Calculated properties

amorphous HfO2 film surface with an areal OH density of 6.7/nm², reaction O-H* + Hf(NMe2)4 → O-Hf(NMe2)3* + HNMe2 (Hf(NMe2)4 = tetrakis(dimethylamido)hafnium) at a full inhibitor layer of butyl(dimethylamino)dimethylsilane (bound by SiMe2(nBu)(NMe2) + H* → SiC6H15* + C2H7N; 2.5 per nm²), less one molecule per cell,, 1.19 nm² surface unit cell, gas-phase pressure of 10 Pa; transition-state theory on optB88-vdW//r2SCAN+rVV10 (remark: not checked against measurements; one patch of a glass that a learned potential made; with estimated vibrations); log10 of the net turnover frequency in s⁻¹ at 150 °C, neglecting competing reactions: 2.0; log10 of the net turnover frequency in s⁻¹ at 250 °C, neglecting competing reactions: 0.3; log10 of the net turnover frequency in s⁻¹ at 350 °C, neglecting competing reactions: -0.8
amorphous SiO2 film surface with an areal OH density of 4.1/nm², reaction O-[C3H9Si]* + Si(NCO)4 → O-Si(NCO)3* + [C3H9Si]NCO at a full inhibitor layer of (dimethylamino)trimethylsilane (bound by SiMe3(NMe2) + H* → SiC3H9* + C2H7N; 2.8 per nm²), less one molecule per cell,, 1.45 nm² surface unit cell, gas-phase pressure of 10 Pa; transition-state theory on rev-vdW-DF2//r2SCAN+rVV10 (remark: not checked against measurements; one patch of a glass that a learned potential made; the slab has a lower form; with estimated vibrations); log10 of the net turnover frequency in s⁻¹ at 150 °C, neglecting competing reactions: -23.4; log10 of the net turnover frequency in s⁻¹ at 250 °C, neglecting competing reactions: -19.5; log10 of the net turnover frequency in s⁻¹ at 350 °C, neglecting competing reactions: -16.8